anatase-type SnO2, Li_i^0, 30-atom cell, O-rich growth conditions / PBE (remark: doubtful) / formation energy -2.1 eV
Mo1 S4 W1 (#187), v_W^0, +3% biaxial strain in the (0001) plane, 24-atom supercell / PBE+D3(BJ) (remark: doubtful: the moment doesn't fit the electron count, so bands are partly filled on this k-mesh) / computed gap between filled and empty levels 0.000 eV